At the r2SCAN+U level, IrMnO<sub>4</sub> (#65) shows an absolute value of the nuclear quadrupole coupling constant of iridium of 399 MHz and a max. NQR freq. (Ir) of 210 MHz.

At the r2SCAN+U level, Ir<sub>2</sub>NiF<sub>9</sub> (#150) shows an absolute value of the nuclear quadrupole coupling constant of iridium of 336 MHz and a max. NQR freq. (Ir) of 168 MHz.

According to r2SCAN+rVV10, MgSrSb<sub>2</sub> (#62) has an absolute value of the nuclear quadrupole coupling constant of magnesium of 0.337 MHz and a max. NQR freq. (Mg) of 0.096 MHz.

According to r²SCAN, IrCoMn<sub>2</sub> (#119) has an absolute value of the nuclear quadrupole coupling constant of iridium of 102 MHz and a max. NQR freq. (Ir) of 51.2 MHz.

According to r²SCAN, RuIr2Ga4 (I4/mmm) has an absolute value of the nuclear quadrupole coupling constant of iridium of 135 MHz and a max. NQR freq. (Ir) of 68.5 MHz.

At the r²SCAN level, TiCrLi<sub>2</sub>Se<sub>4</sub> (#10) shows an absolute value of the nuclear quadrupole coupling constant of titanium of 24.3 MHz and a max. NQR freq. (Ti) of 5.19 MHz.

At the r2SCAN+rVV10 level, UAu<sub>2</sub>CsI<sub>8</sub> (#12) shows an absolute value of the nuclear quadrupole coupling constant of gold of 449 MHz and a max. NQR freq. (Au) of 225 MHz.

At the r²SCAN level, Al<sub>2</sub>IrMg (#63) shows an absolute value of the nuclear quadrupole coupling constant of iridium of 68.8 MHz and a max. NQR freq. (Ir) of 38.2 MHz.

At the r²SCAN level, AuLaSi (#187) shows an absolute value of the nuclear quadrupole coupling constant of gold of 566 MHz and a max. NQR freq. (Au) of 283 MHz.

At the r²SCAN level, Au<sub>2</sub>AgPtBa<sub>8</sub> (#10) shows an absolute value of the nuclear quadrupole coupling constant of gold of 64.3 MHz and a max. NQR freq. (Au) of 36.2 MHz.

At the r2SCAN+rVV10 level, Cs2HgIn2Cl6 (P-1) shows an absolute value of the nuclear quadrupole coupling constant of mercury of 54.7 MHz and a max. NQR freq. (Hg) of 30.2 MHz.

According to r²SCAN, Au<sub>2</sub>Pd<sub>5</sub>Mg (#139) has an absolute value of the nuclear quadrupole coupling constant of gold of 174 MHz and a max. NQR freq. (Au) of 88.3 MHz.

According to r²SCAN, AlIr<sub>2</sub>Zr<sub>2</sub> (#71) has an absolute value of the nuclear quadrupole coupling constant of iridium of 467 MHz and a max. NQR freq. (Ir) of 266 MHz.

At the r2SCAN+rVV10 level, HgCsBr<sub>3</sub> (#152) shows an absolute value of the nuclear quadrupole coupling constant of mercury of 302 MHz and a max. NQR freq. (Hg) of 152 MHz.

According to r²SCAN, Pt<sub>9</sub>NiMn<sub>2</sub> (#123) has an absolute value of the nuclear quadrupole coupling constant of nickel of 22.1 MHz and a max. NQR freq. (Ni) of 11.1 MHz.

According to r²SCAN, IrFe<sub>14</sub>Cr (#65) has an absolute value of the nuclear quadrupole coupling constant of iridium of 322 MHz and a max. NQR freq. (Ir) of 162 MHz.